DFT results

[r²SCAN+U+rVV10] Na2WOF6 [Cm], (10-1) surface: surface energy per unit area = 0.30 J m⁻²
[DFT-r2SCAN] Sn3As4 [P-43m], (211) surface (remark: may be polar): surface energy per unit area = 0.57 J m⁻²
[r²SCAN+rVV10] SrPtH3 [C2/c, No. 15], (001)-oriented surface: surface energy per unit area = 0.52 J m⁻²
[r²SCAN+rVV10] MgB2N2 [R-3m], (10-14) surface: surface energy per unit area = 0.72 J m⁻²
[DFT-r2SCAN] Sc6WO12 [R-3, No. 148], (0001)-oriented surface: surface energy per unit area = 0.89 J m⁻²
[r²SCAN+rVV10] MgPo (magnesium polonide) [P63mc, No. 186], (21-30)-oriented surface: surface energy per unit area = 0.36 J m⁻²
[r²SCAN+rVV10] InGeF6 [R-3, No. 148], (2-1-16)-oriented surface (remark: perhaps lowered by a distortion): surface energy per unit area = 0.08 J m⁻²
[DFT-r2SCAN] Zr8Tc [R-3, No. 148], (22-43)-oriented surface: surface energy per unit area = 1.74 J m⁻²
[DFT-r2SCAN] Co7Ni8Ga [I4/mmm, No. 139], (111)-oriented surface: surface energy per unit area = 2.12 J m⁻²
[DFT-r2SCAN] Sc6Sn2O [P-3m1], (10-11) surface: surface energy per unit area = 1.26 J m⁻²
[DFT-r2SCAN] 3C-aluminum nitride, (331)-oriented surface (remark: may be polar): surface energy per unit area = 3.30 J m⁻²
[r²SCAN+rVV10] ordered Hg0.2Zn0.8Te [P21, No. 4], (10-2)-oriented surface: surface energy per unit area = 0.36 J m⁻²
[DFT-r2SCAN] YReB2 [Pnma], (210) surface: surface energy per unit area = 2.23 J m⁻²
[DFT-r2SCAN] Ti4ZnC3 [P63/mmc], (0001) surface: surface energy per unit area = 1.78 J m⁻²
[DFT-r2SCAN] Tc3N [P-6m2, No. 187], (0001)-oriented surface: surface energy per unit area = 1.82 J m⁻²
[DFT-r2SCAN] PdF2-type cobalt(II) fluoride, (221)-oriented surface: surface energy per unit area = 0.74 J m⁻²
[r²SCAN+rVV10] K3CuO2F2 [Immm, No. 71], (103)-oriented surface: surface energy per unit area = 0.46 J m⁻²
[DFT-r2SCAN] Li3Au5S4 [R-3m], (21-31) surface: surface energy per unit area = 0.39 J m⁻²
[DFT-r2SCAN] Sr6ScAl(BO3)6 [R-3], (02-21) surface: surface energy per unit area = 1.05 J m⁻²
[DFT-r2SCAN] La3Y9Sc7Al12SbO48 [R3, No. 146], (11-20)-oriented surface: surface energy per unit area = 1.54 J m⁻²
[DFT-r2SCAN] Rh3Bi2S2 [R-3m, No. 166], (0001)-oriented surface: surface energy per unit area = 0.50 J m⁻²
[DFT-r2SCAN] InSBr (indium sulfide bromide) [Pmmn, No. 59], (001)-oriented surface: surface energy per unit area = 0.03 J m⁻²
[DFT-r2SCAN] Zr3SiC2 [P63/mmc], (0001) surface: surface energy per unit area = 2.22 J m⁻²
[DFT-PBEsol] TaNiB2 [Pnma, No. 62], (013)-oriented surface, ISPIN = 1: surface energy per unit area = 3.21 J m⁻²